Simulation summary

Crystal, Space group, System, Method, Result
Ru2VTi3Si4, Amm2, -1.5% uniaxial strain along [010], r²SCAN, distance from vanadium to the furthest atom in its first coordination sphere 3.212 Å; avg. transverse strain εT 0.437 %
V2Mg2O7, P-1, -, HSE, distance from vanadium to the furthest atom in its first coordination sphere 1.803 Å
WVZr, Imma, +1.2% uniaxial strain along [001], r²SCAN, distance from vanadium to the furthest atom in its first coordination sphere 2.654 Å; avg. transverse strain εT -0.460 %
NbV2Si, Ama2, +1% biaxial strain in the (100) plane, r²SCAN, distance from vanadium to the furthest atom in its first coordination sphere 2.988 Å; perpendicular strain ε⊥ along the (100) normal -0.789 %